The (110) face of Fr5Br2I3 (space group C2/m, #12) (film 10.1 angstroms in thickness) was studied in r2SCAN, where its ionization energy equals 5.28 eV.
The (11-20) face of Ni2Co3Ru2 (space group R3m, #160) (film 6.4 angstroms in thickness) was studied in BEEF-vdW, where its density of states within about 0.2 eV of the Fermi level equals 1.440 states/eV per atom, its spin polarisation near the Fermi level equals -34.37 % and its largest spin moment on one atom equals 1.827 μB.
The (010) surface of SrRh2Ga2 (space group Fddd) (5.2 Å film) was studied in PBEsol, where its computed band gap equals 0.00 eV.
Within r2SCAN+rVV10, Ti2PSb (space group P63/mmc) is found to have a density of states within about 0.4 eV of the Fermi level of 0.433 states/eV per atom.
Within PET-OMat-S (machine-learned potential), FeMn7B8 (space group Cm, #8) is found to have a bulk modulus of 240 GPa.
The (001) face of Sn6Au2Mn (space group Immm, #71) (film 21.4 angstroms in thickness) was studied in optB86b-vdW (remark: doubtful: it includes the strain energy of another functional's geometry), where its surface energy equals 0.60 J/m2.
Within r2SCAN, a v_Rh[0] center in RhYBC (space group P4/nmm, #129) (32-atom supercell) is found to have a mean outward shift of the defect site's first shell of neighbours of 0.146 Å and a largest shift of a host atom of 0.232 Å.
Within r2SCANh, an Ag_Cd center (site 3 of 4) in ZnCd4MgTe6 (space group P3m1, #156) (1 out of 12) is found to have a computed gap between filled and empty levels of 0.000 eV.
Within r2SCAN, Ru2Zn5Ca3O12 (space group R32, #155) is found to have a largest spin moment on one atom of 1.486 μB.
La2Cu2Ga (space group Immm) was studied in r2SCAN+SOC, where its density of states within about 0.2 eV of the Fermi level equals 0.881 states/eV per atom.
Within r2SCAN+D3(BJ), a K_Sr center in scheelite-type MoSrO4 (1 out of 8) is found to have a substitution energy of 5.93 eV.
Within HISS, the (110) face of Fe5O8 (space group C2/m, #12) (film 4.8 angstroms in thickness) is found to have a largest spin moment on one atom of 4.191 μB.